HF-mediated cleavage of the Si(CH3)2-O Si-O bond in ring Si(CH3)2O(SiH2O) (low-k organosilicate cluster model), in water, microsolvated by 3 extra waters, 1 mol/L etchant, associative route
functional: ωB97M-V/C-PCM//B3LYP-D4
remark: this method missed its lab check; a structure keeps a stray imaginary mode
Gibbs free energy difference ΔG at 25 °C of transition state 1 (Si-F formation accompanied by H transfer) with respect to the sum of the isolated reactants: 41.1 kJ mol⁻¹
ΔG_IM relative to the sum of the isolated reactants (adduct intermediate, T = 25 °C): 37.3 kJ mol⁻¹
relative free energy of TS2 at 25 °C (Si-O cleavage, separated reactants taken as zero): 48.7 kJ mol⁻¹